Computed values

[GGA-PBEsol] h-FeYO₃ in P6₃/mmc, magnetic moments reversed on every other (0001) plane: net magnetic moment = 0.00 μB per atom